Calculated properties

Task: estimate the LAK with a full core hole on r2SCAN geometries result for an O atom (of a hydroxyl; neighbours Ga at 1.92 Å (which has 4 O), In at 2.15 Å (5 O); H at 0.973 Å; 0.97 Å from the defect) at interstitial H (charge +1; as a hydroxyl; nearest metals Ga at 2.6 Å, In at 2.8 Å, Ga at 2.9 Å, Zn at 3.0 Å and Zn at 3.4 Å) in low-density a-InGaZnO₄ model with ρ = 4.75 g·cm⁻³ (1 eV broadening, energy scale calibrated to ZnO's measured peak) (remark: not checked against measurements; a learned potential made the glass).
Answer: absolute height of the 1st of 2 peaks in the oxygen K-edge absorption spectrum 1.60 Mb and O K-edge XANES peak height (absolute cross section, 2nd of 2 peaks) 0.46 Mb